Simulation summary

At the MACE-MPA-0 (machine-learned potential) level, Co2TiAs2 in P-3m1 (uniaxial strain ε = +1% along [1-100]) shows an elastic strain energy of 0.495 meV atom⁻¹ and a stress along the uniaxial loading direction (positive for tension) of 1.058 GPa.
At the r²SCAN level, Zn4TeSSe2 in Cm (+1.2% uniaxial strain along [010]) shows an elastic strain energy of 0.790 meV atom⁻¹ and a stress along the uniaxial loading direction (positive for tension) of 0.944 GPa.
At the r²SCAN level, HfOSe in P4/nmm ((110) in-plane biaxial strain of -2.25%, no out-of-plane cell relaxation) shows an elastic strain energy of 17.72 meV atom⁻¹ and a ⟨σ∥⟩ (tension positive) of -9.023 GPa.
At the MACE-MPA-0 (machine-learned potential) level, In2CuNi2 in P-3m1 (+3% equibiaxial strain in (0001)) shows an elastic strain energy of 14.55 meV atom⁻¹ and a ⟨σ∥⟩ (tension positive) of 4.603 GPa.
According to r²SCAN, ordered In0.5Ga0.5N in R3m ([11-20]–[1-100] shear strain: +3.6%) has an elastic strain energy of 4.581 meV atom⁻¹ and a σ_shear of 3.051 GPa.
According to MACE-MPA-0 (machine-learned potential), MoKRbCl4Br2 in C2 (uniaxial strain ε = +1.2% along [001]) has an elastic strain energy of 0.189 meV atom⁻¹ and a stress along the uniaxial loading direction (positive for tension) of 0.150 GPa.
At the PET-OMat-S (machine-learned potential) level, Co4RhNiAl6 in Imm2 (-1% uniaxial strain along [001]) shows an elastic strain energy of 0.790 meV atom⁻¹ and a stress along the uniaxial loading direction (positive for tension) of -2.072 GPa.
At the PET-MAD-S 1.6 (machine-learned potential) level, Al2Mo3C in P4132 (uniaxial strain ε = -1.6% along [111]) shows an elastic strain energy of 3.941 meV atom⁻¹ and a stress along the uniaxial loading direction (positive for tension) of -5.958 GPa.
At the r²SCAN level, SnTe2 in Pa-3 (-1.5% biaxial strain in the (111) plane) shows an elastic strain energy of 0.971 meV atom⁻¹ and a ⟨σ∥⟩ (tension positive) of -0.284 GPa.
At the r²SCAN level, Sn2Cu2Y in P4/nmm (-2% equibiaxial strain in (001)) (remark: doubtful) shows an elastic strain energy of 6.861 meV atom⁻¹.
According to GGA-PBEsol, In5SnSb2AsTe in P1 (+3% biaxial strain in the (001) plane, other dimensions held) has an elastic strain energy of 16.66 meV atom⁻¹ and a ⟨σ∥⟩ (tension positive) of 2.486 GPa.
At the SevenNet-0 (machine-learned potential) level, rhombohedral FeLaO3 (uniaxial strain ε = +2% along [11-20]) (remark: doubtful: the cells may differ in a second way, such as a distortion that only some of them made, so their differences needn't come from the stated change) shows an elastic strain energy of 3.690 meV atom⁻¹.
According to PET-OMat-S (machine-learned potential), Nb5Se4 in I4/m ([001]–[100] shear strain: +2.25%) has an elastic strain energy of 1.948 meV atom⁻¹ and a σ_shear of 1.454 GPa.
At the GGA-PBEsol level, Bi-IV in Cmce (+1.5% uniaxial strain along [001]) (remark: doubtful) shows an elastic strain energy of 1.407 meV atom⁻¹.
According to PET-MAD-S 1.6 (machine-learned potential), GaAu2Mg in Fm-3m (+1.6% equibiaxial strain in (001)) has an elastic strain energy of -0.324 meV atom⁻¹ and a ⟨σ∥⟩ (tension positive) of -0.150 GPa.
At the PET-OMAD-S (machine-learned potential) level, AgNi2Sc3 in P4/mmm (+1.2% equibiaxial strain in (100)) shows an elastic strain energy of 2.078 meV atom⁻¹ and a ⟨σ∥⟩ (tension positive) of 1.698 GPa.
At the PET-OMat-S (machine-learned potential) level, Au4PtCr3 in P2/m (uniaxial strain ε = +1.2% along [100]) shows an elastic strain energy of 0.720 meV atom⁻¹ and a stress along the uniaxial loading direction (positive for tension) of 1.421 GPa.
According to BKS (force field), SiO2 in P212121 ((010) in-plane biaxial strain of +2%, no out-of-plane cell relaxation) has an elastic strain energy of 1.672 meV atom⁻¹ and a ⟨σ∥⟩ (tension positive) of 0.939 GPa.
At the PET-OMat-S+D3(BJ) (machine-learned potential) level, hexagonal NiSrO3 (uniaxial strain ε = -1.5% along [1-100]) shows an elastic strain energy of 1.376 meV atom⁻¹ and a stress along the uniaxial loading direction (positive for tension) of -2.490 GPa.
According to GGA-PBEsol, 36H-SiC in P3m1 ((0001) in-plane biaxial strain of -2.25%, no out-of-plane cell relaxation) has an elastic strain energy of 20.95 meV atom⁻¹ and a ⟨σ∥⟩ (tension positive) of -15.14 GPa.
At the r²SCAN level, BiLuSr2O6 in C2/m (+0.8% equibiaxial strain in (010)) shows an elastic strain energy of 1.358 meV atom⁻¹ and a ⟨σ∥⟩ (tension positive) of 2.173 GPa.
According to SOGGA, Cd3HgSe2Te2 in R3m (-2% equibiaxial strain in (10-10)) has an elastic strain energy of 5.267 meV atom⁻¹ and a ⟨σ∥⟩ (tension positive) of -1.284 GPa.
According to PET-OMat-S (machine-learned potential), Y3Sc2SiTe5 in C2/m (+0.8% biaxial strain in the (010) plane) has an elastic strain energy of 1.346 meV atom⁻¹ and a ⟨σ∥⟩ (tension positive) of 0.819 GPa.
According to r²SCAN, SnCd2Cu4SiS2Se6 in Cm (uniaxial strain ε = +1% along [001]) has an elastic strain energy of 0.471 meV atom⁻¹ and a stress along the uniaxial loading direction (positive for tension) of 0.678 GPa.